We ran HSE06+D3(BJ) on rhombohedral AlGaSnI6 (R3) (uniaxial strain ∥ [1-100]: +1%) (remark: without LO-TO splitting) and found that its top optical phonon is 385 cm⁻¹.
We ran GAM on IrPdCuAl (F-43m) (-1% uniaxial strain along [110]) and found that its density of states within about 0.2 eV of the Fermi level is 0.377 states/eV per atom, its mean Fermi velocity is 5.346 10⁵ m/s, its energy relative to the unstrained cell is 1.068 meV/atom and its uniaxial stress, positive in tension is -2.335 GPa.
We ran PET-MAD-S 1.6 (machine-learned potential) on hexagonal MgZn2Se3 (P63mc) and found that its bulk modulus is 55 GPa.
When rhombohedral InGa2B2P5 (R3m) is calculated with r2SCAN (remark: without LO-TO splitting), the top optical phonon is 732 cm⁻¹.